DFT results

- 4H-SiC(0001̄) (top C atoms each bonded to one H) after replacing 9.2 H/nm² with Br, reaction H(surface) + HBr(g) → Br(surface) + H2(g), lateral cell area of 0.98 nm²: HSE06//r²SCAN+rVV10 (remark: r2SCAN+rVV10 missed its lab check on metals; a rebuilt layer, which a real surface needn't reach; on the hexagonally stacked one of this polytype's two terraces) mean ΔE_rxn from zero up to this coverage 1.61 eV, mean energy change of the reaction on going from 6.1 nm⁻² to this coverage 2.59 eV
- fluorinated bixbyite Y₂O₃(111) (3.1 bridging F/nm²) after adsorption of 3.1 HF/nm², reaction HF(g) → HF(surface, split or whole), lateral cell area of 1.94 nm²: rev-vdW-DF2//r²SCAN+rVV10 (remark: not checked against measurements; a rebuilt layer, which a real surface needn't reach) mean ΔE_rxn from zero up to this coverage -2.17 eV, mean energy change of the reaction on going from 2.1 nm⁻² to this coverage -2.15 eV
- diamond(100)-(2×1), with one H on each dimer atom, after replacing 7.9 H per nm² by Br, reaction H(surface) + HBr(g) → Br(surface) + H2(g), lateral cell area of 1.01 nm²: RPBE//r²SCAN+rVV10 (remark: r2SCAN+rVV10 missed its lab check on metals) mean ΔE_rxn from zero up to this coverage 1.30 eV, mean energy change of the reaction on going from 4.0 nm⁻² to this coverage 1.61 eV
- fluorinated anatase TiO₂(001) (4.7 nm⁻² terminal F) after O→F exchange of 3.1 O nm⁻², 2 F per O, reaction O(surface) + 2 HF(g) → 2 F(surface) + H2O(g), lateral cell area of 1.28 nm²: r²SCAN+rVV10 (remark: not checked against measurements; a rebuilt layer, which a real surface needn't reach) mean ΔE_rxn from zero up to this coverage -1.53 eV, mean energy change of the reaction on going from 2.3 nm⁻² to this coverage -1.47 eV